Crystal  Symmetry  System  Method  Quadrupole coupling eQVzz/h of ²⁷Al [MHz]  Net spin on the atom (in its Voronoi cell) [electrons]
wurtzite AlN  P63mc  Ni on Al's site, charge -2, spin 1/2, about Cs symmetry, nucleus: Al with 4 N at 1.83 to 1.91 Å, 3.1 Å from the atom with the most spin, mean of 2 alike  PBEsol on HSE06 geometries  -5.11  0.005